Calculated properties

crystal, space group, case, theory, remark, surface energy [J/m²]
Cr-Ru compound CrRu3, P-6m2, "(11-20) facet, 4.0-Å-thick slab", r2SCAN+rVV10, -, 3.41
PdNi2Sn4, C2/m, "(001) surface, 10.1 Å film", BEEF-vdW, doubtful: it includes the strain energy of another functional's geometry, 0.92
Mn4CuS8, F-43m, "(001) surface, 9.2 Å film", PET-OMat-S (machine-learned potential), not the ground state, 0.35
Sc5SiTe4, I4/m, "(100) surface, 9.1 Å film", PET-OMat-S (machine-learned potential), -, 0.73
Pt-Cu compound Pt3Cu, R-3m, "(11-20) facet, 8.2-Å-thick slab", optPBE-vdW, doubtful: it includes the strain energy of another functional's geometry, 2.06
Zr-Fe-Rh compound Zr3Fe2Rh, P4/mmm, "(110) facet, 9.0-Å-thick slab", DFT (r2SCAN), -, 1.85
Ca2RhAl3, P63/mmc, "(10-10) surface, 14.4 Å film", DFT (PBEsol), -, 1.01
cesium osmium chloride (Cs2OsCl6), Fm-3m, "(111) facet, 11.7-Å-thick slab", DFT (r2SCAN), -, 0.08